1. non-crystalline Nb₃Al, rapidly cooled from the liquid state: PBEsol (remark: not fully relaxed; a learned potential made the glass) typical nearest-neighbor distance rNN among Al atoms 2.73 Å, typical Al–Nb distance (closest Nb to each Al) 2.70 Å, typical nearest-neighbor distance rNN among Nb atoms 2.70 Å